First-principles data

Crystal & Space group & Case & Functional & Remark & Result \\
\hline
Pd2Sn & Pnma & r2SCAN structure, axes b < a < c & HSE06 & - & ballistic conductance per area (across the (111) plane) 0.555 ×10¹⁵ S/m² \\
surface-mediated loss of the CH3N(CH3)CH2C(CH3)O ligand, Cu(CH3N(CH3)CH2C(CH3)O)* → Cu* + CH3N(CH3)CH2C(CH3)O*, on Al-terminated θ-CuAl2(001) & - & - & harmonic transition-state theory on optB88-vdW//rev-vdW-DF2 & the same calculation in rev-vdW-DF2 missed its lab check on barriers; the saddle has no imaginary mode on a rigid slab & log10 of the forward rate constant in s⁻¹ (200 °C) 9.4; log10 of the forward rate constant in s⁻¹ (300 °C) 10.0; log10 of the forward rate constant in s⁻¹ (400 °C) 10.4 \\
gaseous In2I6 in the saturated vapor over solid In2I6 & - & molecular solid, space group: P21/c, formula units per primitive cell: 2, packing: hypothetical, from the Ga analog & rev-vdW-DF2 & this method missed its lab check on differences between like compounds; melting and decomposition are ignored; the real compound may be bridged, and far less volatile; this functional's sublimation energies depend on the pseudopotentials & mole fraction (at the temperature where the vapor pressure is 1 Torr) 0.42 \\
gas-phase dissociative electron attachment e⁻ + PhEt → Ph⁻ + C2H5 & - & parent molecule: ethylbenzene & CCSD(T)//ωB97X-D3(BJ) & not checked against measurements & thermochemical threshold energy at 0 K 3.23 eV \\
adsorbed (CH3)3CNH2 on Co(0001) & - & - & detailed balance with unit sticking on optB88-vdW//rev-vdW-DF2 & the same calculation in rev-vdW-DF2 missed its lab check on binding energies & log10 of the desorption rate constant in s⁻¹ (200 °C) 5.0; log10 of the desorption rate constant in s⁻¹ (300 °C) 7.1; log10 of the desorption rate constant in s⁻¹ (400 °C) 8.5 \\
near-interfacial V_O in an amorphous Al2O3/In3GaZn2O8 bilayer, both layers amorphous & - & 0.4 Å into the amorphous In3GaZn2O8 from interface 1, total charge +1, reaction: H in the O vacancy → the vacancy + H on a nearby anion & r2SCAN + harmonic transition-state theory & one path at one site in one model; only H's modes are counted; no tunnelling; not checked against measurements & kinetic isotope effect on the forward rate, hydrogen over deuterium (at 125 °C) 2.0; kinetic isotope effect on the forward rate, hydrogen over deuterium (at 400 °C) 1.7; kinetic isotope effect on the reverse rate, hydrogen over deuterium (at 125 °C) 5.2; kinetic isotope effect on the reverse rate, hydrogen over deuterium (at 400 °C) 2.8 \\
porous OSG (SiCOH) with CH3/Si = 2/3 (Si27C18O45H54 cell) & - & one HF molecule, at rest in the lowest-energy site of one cell, centered 2.54 Å from the nearest atom of the pristine glass, shortest contact H–O 1.69 Å & r2SCAN+rVV10 & the glass is a bond-switching model & harmonic wavenumber of the guest with the glass held still (highest mode) 3550 cm-1; harmonic wavenumber of the guest with the glass held still (2nd highest mode) 730 cm-1; harmonic wavenumber of the guest with the glass held still (3rd highest mode) 680 cm-1; harmonic wavenumber of the guest with the glass held still (4th highest mode) 180 cm-1; harmonic wavenumber of the guest with the glass held still (5th highest mode) 70 cm-1; harmonic wavenumber of the guest with the glass held still (6th highest mode) 40 cm-1 \\
coincidence interface of Si-terminated CoSi2(111) with Al-terminated α-Al2O3(0001) & - & 7:4 supercell match, relative rotation 19.1°, with the strain (4.5% and 4.5%) applied to Al2O3 & r2SCAN & not checked against measurements; an idealized interface; the partner is strained, as a thick film wouldn't be & work of cleaving inside the CoSi2, leaving its interfacial layer attached 3.19 J/m² \\
substitutional fluorine impurity (F_O) in amorphous InGaZnO4 & - & in place of an O atom that was bonded to Ga at 1.83 and 1.85 Å and Zn at 1.96 Å, Fermi level at the bottom of the conduction band, with 1/2 F2 and 1/2 O2 as references & r2SCAN & a learned potential made the glass; not checked against measurements; one site in one model & formation energy (charge +1) -0.46 eV \\
Ca2Pd3Ge & R-3m & r2SCAN lattice parameters and atomic positions & PBEsol + Boltzmann transport with a constant mean free path & not checked against measurements & transverse orbital magnetoresistance Δρ/ρ (averaged over three axes, with field times mean free path at 100 T nm) 2.3 %; transverse orbital magnetoresistance Δρ/ρ (averaged over three axes, with field times mean free path at 1000 T nm) 61 %; longitudinal orbital magnetoresistance Δρ/ρ (averaged over three axes, with field times mean free path at 100 T nm) 1.3 %; longitudinal orbital magnetoresistance Δρ/ρ (averaged over three axes, with field times mean free path at 1000 T nm) 27 % \\
hydroxylated α-Al2O3(0001) termination with 15.3 μ-OH/nm² & - & C atom (in C4H12NSi; bonded to 2 H, N and C; one of 2 alike) of the adsorbed product of the step O-H* + SiH2(NEt2)2 → O-SiH2(NEt2)* + HNEt2, coverage = 0.73/nm2 & r2SCAN ΔSCF on r2SCAN+rVV10 geometries & not checked against measurements; the product may have lower forms & core-level C 1s binding-energy shift (relative to C bonded to 2 H, N and C in gaseous SiH2(NEt2)2) -1.05 eV; initial-state part of the C 1s shift (relative to C bonded to 2 H, N and C in gaseous SiH2(NEt2)2) -0.28 eV; final-state (screening) part of the C 1s shift (relative to C bonded to 2 H, N and C in gaseous SiH2(NEt2)2) -0.77 eV \\
two-atom system of uncharged Fe and Ru in free space & - & lowest state identified, atoms colliding head-on, vs. initial relative kinetic energy & scalar-relativistic Hartree-Fock & not checked against measurements & distance of closest approach (at 3 eV) 1.943 Å; distance of closest approach (at 10 eV) 1.608 Å; distance of closest approach (at 30 eV) 1.287 Å; distance of closest approach (at 100 eV) 1.017 Å; distance of closest approach (at 300 eV) 0.802 Å; distance of closest approach (at 1000 eV) 0.600 Å \\
sinoite (disilicon dinitride oxide) & - & point defect Na(Si), at the chemical-potential limit giving the lowest formation energy, Δμ(Na) = -1.18 eV, Δμ(Si) = -1.6 eV (elemental references) & r2SCAN with HSE06 band edges & not converged with the cell's size; an unsure finite-size correction; not checked against measurements & formation energy with Fermi level at valence band top (charge -3) 17.10 eV \\
a-SiO2 with a low mass density & - & one CO molecule, at rest in the lowest-energy site of one cell, centered 3.31 Å from the nearest atom of the pristine glass, shortest contact C–O 3.21 Å & r2SCAN+rVV10 & the glass is a bond-switching model & Bader charge of the molecule 0.01 e; bond length in the molecule 1.136 Å; largest displacement of an atom of the glass 0.03 Å; strain energy of the glass 0.00 eV \\
a single W adatom at an A step (with a square microfacet) of Ru(0001) & - & - & transition-state theory on RPBE with PBEsol's prefactor & the same calculation in r2SCAN+rVV10 missed its lab check on barriers; the adatom is metastable, as it's lower once it enters or rearranges the surface & rate per path of hopping along the step's foot (25 °C) 2.6e-07 s⁻¹; rate per path of hopping along the step's foot (100 °C) 0.0018 s⁻¹; rate per path of hopping along the step's foot (250 °C) 42 s⁻¹; rate per path of hopping along the step's foot (400 °C) 11000 s⁻¹ \\
conversion of adsorbed CH2CHC(O)CHCHCHC and adsorbed oxygen into adsorbed CH2CHC(O)CHCCHC and adsorbed OH on Rh(111) & - & - & optB88-vdW//rev-vdW-DF2 & the same calculation in rev-vdW-DF2 missed its lab check & activation barrier from the separately adsorbed reactants 1.60 eV \\
CH2OH* → HCHO* + H* on Mo(110) & - & - & harmonic transition-state theory on rev-vdW-DF2 & this method missed its lab check on barriers & log10 of the forward rate constant in s⁻¹ (200 °C) 7.8; log10 of the forward rate constant in s⁻¹ (300 °C) 8.7; log10 of the forward rate constant in s⁻¹ (400 °C) 9.4; log10 of the backward rate constant in s⁻¹ (300 °C, per site at unit coverages) -2.8 \\
amorphous InGaZnO_x (In/Ga/Zn molar ratio 5/1/6) & - & O atom (bonded to 1 Ga and 3 Zn; 2.60 Å from the defect) at interstitial H (charge -1; as a hydroxyl; nearest metals Zn at 2.5 Å, In at 2.6 Å, In at 2.6 Å, Ga at 2.7 Å and Zn at 2.9 Å) & r2SCAN & not checked against measurements; a learned potential made the glass; it may ionize in a larger cell; metals trap two of the electrons, and in HSE06 such forms are almost never as stable as charge +1; without the cell's charged background, about 0.2 eV higher per unit of positive charge; with the core hole its sign may differ & initial-state O 1s binding-energy shift (relative to its element's mean in the defect-free film) 0.06 eV; initial-state O 1s binding-energy shift (relative to the same atom without the defect) -0.09 eV \\
F-terminated Si(110) (one F per surface Si atom) & - & etch step (*Si)SiF3 → *SiF + SiF2(g) (SiF2 leaving; once the site has reacted with 2 F2), in-plane cell area of 1.25 nm² & rev-vdW-DF2//r2SCAN+rVV10 & r2SCAN+rVV10 missed its lab check on barriers; may include the relief of strain in an etched pit & reverse barrier (from the adsorbed products) 0.69 eV \\
clean monoclinic ZrO2(-111) surface & - & surface O atom (bonded to 2 Zr, and to B of the adsorbate; level with the adsorbate-free surface's top heavy atom) beside reacted B2H6 (rearranged), coverage = 0.75/nm2 & r2SCAN on r2SCAN+rVV10 geometries & other products may be lower & Bader charge of O (ground state) -1.47 e; Bader charge of O (with the core hole, counting its charge) -0.88 e \\
Na single atom + V_S(top) in free-standing 1T-TiS2 monolayer & - & landing site when arriving from above & r2SCAN+rVV10 & this method missed its lab check & height above the sheet's mid-plane 3.35 Å \\
reaction 1/6 AlH3(N(CH3)3)(g) + IrCl(CO)3(g) → Ir(s) + 1/6 AlCl3(g) + 1/6 N(CH3)3(g) + 3 CO(g) + 1/2 HCl(g) & - & - & ωB97M(2) with measured sublimation enthalpies & the same calculation in ωB97M-V missed its lab check & reaction enthalpy at 298 K 1.31 eV \\
bare W(110) & - & reaction MoO2Cl2 → MoO2Cl* + Cl* at a full inhibitor layer of butanethiol (bound by BuSH → C4H9* + S* + ½ H2; 2.7 per nm²), less one molecule per cell,, 1.48 nm² cell, gas at 10 Pa & transition-state theory on r2SCAN+rVV10 & not checked against measurements; an upper limit; with estimated vibrations & log10 of the reaction probability per collision (400 °C) 0.0 \\
reaction TeF6(g) + e⁻ → TeF5(g) + F⁻(g) & - & - & B2GP-PLYP-D3(BJ)//ωB97X-D3(BJ) & not checked against measurements & thermochemical threshold energy at 0 K 0.86 eV \\